| Crystal | Symmetry | Method | Result |
|---|---|---|---|
| InPt4Ti | Cmcm, no. 63 | r2SCAN meta-GGA | Ti 3d projected DOS at the Fermi level (states/eV per Ti atom) 0.55; Pt 5d projected DOS at the Fermi level (states/eV per Pt atom) 0.37; In 5s projected DOS at the Fermi level (states/eV per In atom) 0.025; In 5p projected DOS at the Fermi level (states/eV per In atom) 0.28 |
| C10H12N2O2 | P2_1, no. 4 | r2SCAN+rVV10 shifted to the HSE06 gap | n(589 nm) at 34° from c 1.66; refractive index along the b axis at 589 nm 1.83; 589 nm refractive index along an indicatrix axis inclined at 22° to a 1.97 |
| Cu2PrGe2 | I4/mmm, no. 139 | r2SCAN meta-GGA | bulk modulus B 106 GPa |
| FrGaCr2O8 | P-3 | r2SCAN+U | 4s orbital population per Ga atom (occupied states) 0.4; normalized first moment of the occupied Ga 4s projected density of states about the VBM -6.25 eV; 4p orbital population per Ga atom (occupied states) 0.7; normalized first moment of the occupied Ga 4p projected density of states about the VBM -4.29 eV; 3d orbital population per Cr atom (occupied states) 3.9; normalized first moment of the occupied Cr 3d projected density of states about the VBM -3.51 eV |
| C27H34N6RuSi3 | R3, no. 146 | r2SCAN+rVV10 | in-plane electron effective mass m*_ab 44 m_e |
| PdSr2H4 | Pnma, no. 62 | r2SCAN meta-GGA | shear modulus μ 29.5 GPa; elastic modulus 73.7 GPa; Poisson coefficient 0.25; ρ 4.68 g cm⁻³; inverse volume compressibility 48.9 GPa; universal anisotropy index A^U 0.05 |
| ZnPtF5 | C2/c | r2SCAN meta-GGA | nearest-neighbour bond length d(Zn–F) 1.95 angstrom; nearest-neighbour bond length d(Pt–F) 1.97 angstrom |
| C26H18Br2Cl2CuN4O6S2 | P-1, no. 2 | HSE06 hybrid DFT | theoretical direct band gap 2.95 eV |
| AuAg3Sr2Sb4 | P-4m2, no. 115 | r2SCAN+rVV10 | D(E_F) 0.26 per eV per atom |
| N2H8MoS4 | Pnma, no. 62 | r2SCAN+rVV10 | average partial charge on nitrogen by Bader partitioning -1.15 e; average partial charge on hydrogen by Bader partitioning 0.48 e; average partial charge on molybdenum by Bader partitioning 1.62 e; average partial charge on sulfur by Bader partitioning -0.80 e |
| Cr2InTl3Se6 | C2/m, no. 12 | r2SCAN+rVV10 | unscreened plasma frequency 0.82 eV; rms band velocity at the Fermi level 3.70 ×10⁵ m/s; bulk resistivity × electron mean free path 281 ×10⁻¹⁶ Ω m²; minimum plasma frequency 0.59 eV; maximum Drude plasma frequency 1.05 eV; resistivity–mean free path product along the best axis 187 ×10⁻¹⁶ Ω m² |
| Al2HfSc | Cmmm, no. 65 | r2SCAN meta-GGA | V_zz at the Sc nucleus -1.65 ×10²¹ V/m²; Sc-site field-gradient asymmetry parameter 0.22; absolute value of eQV_zz/h at the scandium nucleus 8.80 MHz; highest ν_NQR(Sc) 1.88 MHz; V_zz at the Hf nucleus -10.6 ×10²¹ V/m²; Hf-site field-gradient asymmetry parameter 0.37 |
| BeLa2BaO5 | P2_1/c, no. 14 | r2SCAN meta-GGA | V_zz at the Ba nucleus 8.40 ×10²¹ V/m²; Ba-site field-gradient asymmetry parameter 0.50; absolute value of eQV_zz/h at the barium nucleus 47.9 MHz; highest ν_NQR(Ba) 24.9 MHz; V_zz at the Be nucleus 0.166 ×10²¹ V/m²; Be-site field-gradient asymmetry parameter 0.87 |
| ZnCoCa2N | P4/mmm, no. 123 | r2SCAN meta-GGA | perceptual lightness L* 73; a* (CIELAB colour) 0.00; CIE b* 3; chroma C* 3 |
| ordered YMg0.5Zn1.5Ga2 | P-4m2, no. 115 | r2SCAN meta-GGA | atomic volume 18.6 A^3/atom |
| Pd2LaSr | Amm2, no. 38 | r2SCAN meta-GGA | Sr 4d projected DOS at the Fermi level (states/eV per Sr atom) 0.50; La 5d projected DOS at the Fermi level (states/eV per La atom) 1.00; La 4f projected DOS at the Fermi level (states/eV per La atom) 0.085; Pd 4d projected DOS at the Fermi level (states/eV per Pd atom) 0.095 |
| BiNbTi6 | Amm2, no. 38 | r2SCAN meta-GGA | electronic density of states N(E_F) with SO coupling 0.97 per eV per atom |
| GaRhNiHf | F-43m, no. 216 | r2SCAN meta-GGA | wavelength at the reflectance minimum 540 nm; dip reflectance 38 % |
| CoTe2O5 | Pbcn, no. 60 | r2SCAN+U | rate of change of the band gap with pressure -15.8 meV/GPa; theoretical dE_g/d ln V 1.08 eV; theoretical dE_g^dir/d ln V 1.08 eV; normalized volume derivative of the magnetic moment, (V/M)(dM/dV) 0.03; inverse volume compressibility 68.7 GPa |
| CdS2O7 | P2_1/c, no. 14 | r2SCAN meta-GGA | rate of change of the band gap with pressure 58.1 meV/GPa; theoretical dE_g/d ln V -1.15 eV; theoretical dE_g^dir/d ln V -1.67 eV; inverse volume compressibility 19.8 GPa |
| Pd2Ca5Si | I4/mcm, no. 140 | r2SCAN meta-GGA | magnetic moment at the Si site 0.06 μB |
| Y2ZnIn3 | P63/mmc | r2SCAN meta-GGA | ε″ (interband, 3 eV) 15; ε″ (interband, 5 eV) 6.3 |
| Al3Ni2Ti | P4/mmm, no. 123 | r2SCAN meta-GGA | nearest-neighbour bond length d(Ni–Al) 2.47 angstrom; nearest-neighbour bond length d(Ti–Al) 2.82 angstrom |
| AgPd3Sr3 | Cmcm, no. 63 | r2SCAN meta-GGA | Sr 4d projected DOS at the Fermi level (states/eV per Sr atom) 0.40; Pd 4d projected DOS at the Fermi level (states/eV per Pd atom) 0.14; Ag 4d projected DOS at the Fermi level (states/eV per Ag atom) 0.048 |
| MgPdZn11 | C2/m | r2SCAN meta-GGA | formation enthalpy -0.12 eV per atom |
| VPtGa | P21/m | r2SCAN meta-GGA | magnetization M 0.00 μB per atom |
| Al3Nb4 | P6/mmm, no. 191 | r2SCAN meta-GGA | shear modulus μ 93.7 GPa; elastic modulus 236 GPa; Poisson coefficient 0.26; ρ 6.41 g cm⁻³; inverse volume compressibility 165 GPa; universal anisotropy index A^U 0.10 |
| BaBi2O6 | P-31m | r2SCAN meta-GGA | average partial charge on barium by Bader partitioning 1.71 e; average partial charge on bismuth by Bader partitioning 2.58 e; average partial charge on oxygen by Bader partitioning -1.15 e |
| CrSbSe | P2_1/c, no. 14 | r2SCAN meta-GGA | average spin moment per Cr atom including induced moments 3 μB |
| LaGaF | R-3m | r2SCAN meta-GGA | absolute value of eQV_zz/h at the gallium nucleus 8.67 MHz; highest ν_NQR(Ga) 4.33 MHz; V_zz at the F nucleus -0.29 ×10²¹ V/m²; F-site field-gradient asymmetry parameter 0.00 |
| Pt3V2 | I4/mmm, no. 139 | r2SCAN meta-GGA | nearest-neighbour bond length d(V–Pt) 2.66 angstrom; shortest Pt–Pt distance 2.72 angstrom |
| LaNi4Ge2 | I4/mcm | r2SCAN meta-GGA | ε″ (interband, 3 eV) 14; ε″ (interband, 5 eV) 8.6 |